DFT results

When orthorhombic AlGa5As6 (No. 21) is calculated with PET-OMat-S (machine-learned potential), the formation energy from the elements is -0.36 eV/atom.

We ran r2SCAN meta-GGA on tetragonal Cu4Mo (No. 87) (on the lattice of MoNi4) and found that its electrical resistivity at 300 K is 42.0 μΩ cm.

When half-Heusler PtHfGe (No. 216) (at 15 GPa) is calculated with DFT-LDA, the average volume per atom is 17.2 Å³ per atom.

We ran r2SCAN meta-GGA on monoclinic GeSe2O6 (No. 14) and found that its average volume per atom is 14.2 Å³ per atom.

When trigonal HfAg2Cl6 (No. 162) is calculated with r²SCAN+rVV10 (remark: doubtful), the direction-averaged hole mass mh (harmonic mean) is 1.881 m0.

We ran PBEsol on HSE06 bands+SOC on tetragonal B2NP (No. 115) (remark: doubtful) and found that its electron mobility (directional average, 300 K) is 684.4 cm²/Vs, its electron mobility perpendicular to the c axis at room temperature is 843.2 cm²/Vs, its μe along c at room temperature is 366.6 cm²/Vs, its electron mobility parallel to the applied stress at room temperature is 366.6 cm²/Vs, its mean electron mobility transverse to the applied stress at room temperature is 843.2 cm²/Vs and its 300 K hole mobility μp, avg. over crystal directions is 479.5 cm²/Vs.

When tetragonal CoRh2Hf (No. 123) is calculated with HSE06 hybrid DFT, the electronic density of states near the Fermi level (within about 0.2 eV) is 0.391 states/eV per atom, the spin polarization around the Fermi energy is -59.96 % and the largest local spin magnetic moment μ_spin is 2.268 μB.

When monoclinic Al2In2N3As (No. 6) (-2% biaxial strain in the (001) plane) is calculated with HSE06 hybrid DFT, the average volume per atom is 14.9 Å³ per atom.

When Ti5WSb2 (P-4m2) is calculated with rev-vdW-DF2 (remark: doubtful: the average over energy may be far from the value at the Fermi level itself, and can even change the other way), the electronic density of states near the Fermi level (within about 0.2 eV) is 1.500 states/eV per atom.

When inverse perovskite SnSr3O (+2.4% biaxial strain in the (001) plane, other dimensions held) is calculated with DFT (PBEsol), the softest optical mode frequency at q = 0 (negative if unstable) is 73.71 1/cm.

We ran WC on tetragonal CuCs4KO2Se (No. 123) and found that its me* is 0.46 m0.

When hexagonal HgSrSi (No. 194) (+2.4% uniaxial strain along [0001], other dimensions held) is calculated with PET-MAD-S 1.6 (machine-learned potential) (remark: without LO-TO splitting), the highest Γ-point phonon frequency is 239 1/cm.

When CdZn2S3 (I-4m2) is calculated with PET-MAD-S 1.6 (machine-learned potential), the mean phonon thermal conductivity κph at a temperature of 300 K is 11.46 W/m-K, the κL perpendicular to c at room temperature is 12.70 W/m-K and the average lattice thermal conductivity of the isotopically pure crystal at room temperature is 12.18 W/m-K.

When tetragonal AgCsSe (No. 129) is calculated with r2SCAN meta-GGA, the me* is 0.21 m0.

When monoclinic Hg2Cd4S3TeSe2 (No. 8) is calculated with r2SCAN meta-GGA, the softest optical mode frequency at q = 0 (negative if unstable) is 21.93 1/cm.

We ran r2SCAN meta-GGA on LaCuSb (P63/mmc) and found that its formation energy from the elements is -0.90 eV/atom.